Simulation summary

According to HSE06 ΔSCF on r²SCAN geometries, a defect pair of an Al dopant on a Zr site and a C dopant on an O site in HZO [Pc] (polar orthorhombic phase, Hf and Zr in alternate (001) planes, charge +3, on the O site with 2 Zr at 2.04 to 2.16 Å and 1 Hf at 2.13 Å, atom: O with 1 C at 1.29 Å, 1 Zr at 2.17 Å and 1 Hf at 2.46 Å, 1.3 Å from the defect) (remark: such values missed their lab check) has an O 1s core-level shift relative to the same site in the perfect crystal of 3.32 eV and a ΔE<sub>B</sub>(O 1s) relative to the perfect-crystal O site average of 3.08 eV.

At the HSE06 ΔSCF on r²SCAN geometries level, an O atom (of a hydroxyl; neighbours In at 2.25 Å (which has 6 O), In at 2.33 Å (5 O), In at 2.42 Å (6 O); H at 0.988 Å; 0.99 Å from the defect) at interstitial H (charge -1; as a hydroxyl; nearest metals Zn at 2.6 Å, In at 2.8 Å, In at 2.9 Å, In at 3.1 Å and In at 3.1 Å) in amorphous indium gallium zinc oxide with an atomic ratio of In:Ga:Zn = 5:1:3 (remark: a learned potential made the glass; metals trap two of the electrons, and in HSE06 such forms are almost never as stable as charge +1; includes a lasting rearrangement of the glass; without the cell's charged background, about 0.2 eV higher per unit of positive charge) shows a ΔBE(O 1s) relative to the O mean in the defect-free film of 0.42 eV.